polar Pca2₁ phase of Hf₀.₅Zr₀.₅O₂ with 3.12 cat.% Sc and F on 1.56% of anion sites, zero stress, single Zr₁₆Hf₁₅ScO₆₃F SQS, single domain, axis 1 ∥ long axis, axis 3 ∥ P (fluorite reference) by LDA (remark: not checked against measurements) => elastic stiffness constant C44 90 GPa, elastic stiffness constant C55 97 GPa, elastic stiffness constant C66 135 GPa
HfO₂:Ba (Pca2₁, 6.25% cation-site substitution, 3.12% of O sites vacant for charge balance), (111)-oriented film, ε = -2% (biaxial), one Hf₃₀Ba₂O₆₂ special quasirandom structure, monodomain, x1 along the long cell axis, x3 along P referenced to fluorite by LDA (remark: not checked against measurements) => elastic stiffness constant C44 94 GPa, elastic stiffness constant C55 94 GPa, elastic stiffness constant C66 121 GPa
polar orthorhombic (Pca21) HfO2 with Sr on 6.25% of the cation sites and W on 6.25% of the cation sites, stress-free, one quasi-random Hf28Sr2W2O64 cell, single domain, axis 1 the long one and 3 along the polarization as counted from fluorite by HSE06 (remark: not checked against measurements) => elastic stiffness constant C44 87 GPa, elastic stiffness constant C55 71 GPa, elastic stiffness constant C66 111 GPa
charge-compensated La/Y co-doped polar orthorhombic Hf₀.₅Zr₀.₅O₂ (Pca2_1) with La on 6.25% and Y on 6.25% of cation sites and vacancies on 3.12% of O sites, zero stress, single Hf₁₄Zr₁₄La₂Y₂O₆₂ SQS, single domain, axis 1 ∥ long axis, axis 3 ∥ P (fluorite reference) by PBEsol (remark: not checked against measurements) => elastic stiffness constant C44 70 GPa, elastic stiffness constant C55 62 GPa, elastic stiffness constant C66 91 GPa